Computed values

[r2SCAN+rVV10] BaSc2Te4 (Pnma, orthorhombic): density = 5.49 g/cm³, energy above competing phases = -32 meV/atom, cohesive energy = 4.62 eV/atom
[r2SCAN+rVV10] LiCN (Pnma): density = 1.17 g/cm³, energy above competing phases = 324 meV/atom, cohesive energy = 5.03 eV/atom [measured: density 1.0755 g/cm³ (orthorhombic)]
[DFT (r2SCAN)] LaCu (Pm-3m, cubic): density = 6.93 g/cm³, cohesive energy = 4.02 eV/atom, states at Fermi level = 0.676 per eV per atom
[r2SCAN+rVV10] BaBe2N2 (I4/mcm): density = 4.57 g/cm³, energy above competing phases = -108 meV/atom, cohesive energy = 5.11 eV/atom
[DFT (r2SCAN)] Mo2SbS2 (P21/m): density = 6.53 g/cm³, energy above competing phases = -7 meV/atom, cohesive energy = 4.55 eV/atom, states at Fermi level = 0.36 per eV per atom
[DFT (r2SCAN)] CaLuPd2 (P4/mmm, tetragonal): density = 8.54 g/cm³, energy above competing phases = 19 meV/atom, cohesive energy = 4.47 eV/atom, states at Fermi level = 0.44 per eV per atom
[r2SCAN+rVV10] cubic Rb2SnBr6: density = 4.30 g/cm³, energy above competing phases = -103 meV/atom, cohesive energy = 2.96 eV/atom
[r2SCAN+rVV10] SnSiO3 (R-3): density = 4.85 g/cm³, energy above competing phases = 50 meV/atom, cohesive energy = 5.70 eV/atom
[DFT (PBE)] Ba2As (P-3m1, trigonal): density = 3.63 g/cm³, energy above competing phases = 28 meV/atom, cohesive energy = 3.15 eV/atom, states at Fermi level = 0.58 per eV per atom
[r2SCAN+rVV10] bronze-phase TiO2: density = 3.74 g/cm³, energy above competing phases = 13 meV/atom, cohesive energy = 6.90 eV/atom [measured: density 3.73 g/cm³ (TiO2(B), monoclinic); TiO2 (phase not stated): cohesive energy 436 kcal/mol (298 K)]
[DFT (PBEsol)] ThTc2B2 (Fddd): density = 9.98 g/cm³, states at Fermi level = 0.82 per eV per atom
[DFT (r2SCAN)] K3CaH5 (P4/mbm, tetragonal): density = 1.46 g/cm³, energy above competing phases = 28 meV/atom, cohesive energy = 2.20 eV/atom